Simulation summary

underdense amorphous InGaZnO4 of density 5.24 g/cm³, O atom (bonded to 2 In and 1 Ga; to 2 In, 1 Ga and 1 Zn without the defect; 3.73 Å from the defect) at interstitial H (charge +1; as a hydroxyl; nearest metals In at 2.8 Å, Zn at 2.9 Å, In at 3.0 Å, Zn at 3.0 Å and In at 3.1 Å) by HSE06 on r2SCAN geometries (remark: such values missed their lab check; a learned potential made the glass; includes a lasting rearrangement of the glass) => oxygen-17 quadrupolar coupling C_Q 5.47 MHz